Computed values

1. osmium (P63/mmc), Zn impurity: RPBE on r2SCAN geometries (remark: the same calculation in r2SCAN missed its lab check on differences between solutes) activation energy for vacancy-mediated diffusion at equilibrium, referenced to the most stable site 5.52 eV
2. hafnium metal (P63/mmc), Bi impurity: PBEsol on r2SCAN geometries (remark: the same calculation in r2SCAN missed its lab check on differences between solutes) activation energy for vacancy-mediated diffusion at equilibrium, referenced to the most stable site 2.90 eV
3. Ag (Fm-3m), dissolved Co: RPBE on r2SCAN geometries (remark: the same calculation in r2SCAN missed its lab check on differences between solutes) activation energy for vacancy-mediated diffusion at equilibrium, referenced to the most stable site 1.28 eV
4. gold (Fm-3m), W impurity: PBEsol on r2SCAN geometries (remark: the same calculation in r2SCAN missed its lab check on differences between solutes) activation energy for vacancy-mediated diffusion at equilibrium, referenced to the most stable site 2.49 eV
5. wolfram (Pm-3n), Fe impurity: optB86b-vdW on r2SCAN geometries (remark: the same calculation in r2SCAN missed its lab check on differences between solutes) activation energy for vacancy-mediated diffusion at equilibrium, referenced to the most stable site 6.33 eV
6. Nb (Im-3m), dissolved Ag: PBEsol on r2SCAN geometries (remark: the same calculation in r2SCAN missed its lab check on differences between solutes) activation energy for vacancy-mediated diffusion at equilibrium, referenced to the most stable site 3.56 eV
7. Zr (P63/mmc), dissolved Mn: optB86b-vdW on r2SCAN geometries (remark: the same calculation in r2SCAN missed its lab check on differences between solutes) activation energy for vacancy-mediated diffusion at equilibrium, referenced to the most stable site 3.05 eV
8. Ta (Im-3m), dissolved Sc: RPBE on r2SCAN geometries (remark: the same calculation in r2SCAN missed its lab check on differences between solutes) activation energy for vacancy-mediated diffusion at equilibrium, referenced to the most stable site 3.16 eV